Computed values

At the DFT-r2SCAN level, LaCuAgSi2 in I-4m2 shows a quadrupole coupling size (Cu) of 7.09 MHz, a highest NQR line (Cu) of 3.55 MHz, a field gradient Vzz (Ag) of -3.78 ×10²¹ V/m², a field gradient's asymmetry (Ag) of 0.00, a field gradient Vzz (Si) of 1.59 ×10²¹ V/m² and a field gradient's asymmetry (Si) of 0.00.
According to DFT-r2SCAN, ZrNi2Zn in Fm-3m has an electrons per atom (filled shells, Zr 4d) of 3.4, a band centre from the Fermi level (filled shells, Zr 4d) of -2.71 eV, an electrons per atom (filled shells, Ni 3d) of 8.9, a band centre from the Fermi level (filled shells, Ni 3d) of -2.07 eV, an electrons per atom (filled shells, Zn 3d) of 9.9 and a band centre from the Fermi level (filled shells, Zn 3d) of -7.17 eV.